Computed values

With DFT (PBEsol), we obtain for ordered PbZr₀.₅Ti₀.₅O₃ in Pmm2 (uniaxial [100] strain of -1.5%) (remark: doubtful) a CBM effective mass of 1.03 mₑ.
With rSCAN, we obtain for a freestanding sheet of InS (indium(II) sulfide) (biaxial strain ε_∥ = +0.5%) a CBM effective mass of 0.38 mₑ.
Calculations on RbMnSb in P4/nmm ((001) plane strained biaxially by +3%, remaining dimensions unchanged) with DFT (PBEsol) (remark: doubtful) yield a CBM effective mass of 1.61 mₑ.
Calculations on Cs₃Bi₇Se₁₂ in Cm (uniaxial [100] strain of +2%) with DFT (r2SCAN) yield a CBM effective mass of 0.23 mₑ.
Calculations on MgSiAs₂ (magnesium silicon arsenide) in Pna2₁ with PBEsol+D3(BJ) yield a CBM effective mass of 0.37 mₑ.
Calculations on Ba3Zr2SnO9 in Cmmm with DFT (PBEsol) (remark: doubtful) yield a CBM effective mass of 0.64 mₑ.
Calculations on GaBPSb in P3m1 with DFT-LDA yield a CBM effective mass of 0.36 mₑ.
With DFT (PBEsol), we obtain for Pb2HfSnO6 in Pmm2 (-0.8% uniaxial strain along [100]) a CBM effective mass of 0.33 mₑ.